Formula  Case  Method  Remark  Result
P21/c monoclinic phase of ZrO$_{2}$ with Ca dopants at 3.12% of cation sites and charge-neutralizing O vacancies at 1.56% of sites  Zr$_{31}$CaO$_{63}$ SQS supercell, one configuration, matched to the polar phase's (001) plane at 0% biaxial strain, own lowest-energy orientation  r2SCAN+rVV10  -  average Born effective charge of Ca 2.56 e; average Born effective charge of Zr 5.27 e; average Born effective charge of O -2.63 e
t-phase HfO$_{2}$ (P42/nmc) with 3.12% Ca (cation-site basis) and 1.56% compensating O vacancies (O-site basis)  Hf$_{31}$CaO$_{63}$ SQS supercell, one configuration, matched to the polar phase's (111) plane at +2% biaxial strain, own lowest-energy orientation  r2SCAN+rVV10  the tetragonal cell is distorted, and is tetragonal only on average  average Born effective charge of Ca 2.55 e; average Born effective charge of Hf 5.17 e; average Born effective charge of O -2.59 e
calcium-doped HfO$_{2}$ in the polar Pca2_1 phase, Ca on 6.25% of cation sites with compensating V_O on 3.12% of O sites  (001) growth plane, 0% biaxial strain, disorder represented by a single quasi-random Hf$_{30}$Ca$_{2}$O$_{62}$ supercell  r2SCAN+rVV10  -  average Born effective charge of Ca 2.54 e; average Born effective charge of Hf 5.14 e; average Born effective charge of O -2.57 e
P21/c monoclinic phase of Hf$_{0.5}$Zr$_{0.5}$O$_{2}$ with Ca dopants at 6.25% of cation sites and charge-neutralizing O vacancies at 3.12% of sites  Hf$_{15}$Zr$_{15}$Ca$_{2}$O$_{62}$ SQS supercell, one configuration, matched to the polar phase's (001) plane at -2% biaxial strain, own lowest-energy orientation  r2SCAN+rVV10  -  average Born effective charge of Ca 2.59 e; average Born effective charge of Hf 5.13 e; average Born effective charge of Zr 5.20 e; average Born effective charge of O -2.58 e